Calculated properties

rev-vdW-DF2 run on Hf(N(CH3)2)(NH3)/HfN(100) (Hf/N-terminated) (remark: the program warned about an electronic state) finished: shortest Hf-N distance (adsorbate Hf, surface N) = 2.13 Å, nearest-neighbor distance from adsorbate Hf to surface Hf = 3.10 Å, shortest N-Hf distance (adsorbate N, surface Hf) = 2.31 Å, r_max(Hf–N), adsorbate-internal bonds = 2.33 Å, intra-adsorbate C–N bond length = 1.47 Å
r2SCAN+rVV10 run on HfCp(NMe2)3 adsorbed on bare TiN(100), 0.86 intact molecules per nm² finished: shortest adsorbate–surface Hf–N distance = 2.31 Å, shortest adsorbate–surface N–Ti distance = 2.27 Å, largest Δd(Hf-N) on adsorption = 0.255 Å, largest Δd(Hf-C) on adsorption = 0.137 Å, largest Δd(C-N) on adsorption = 0.023 Å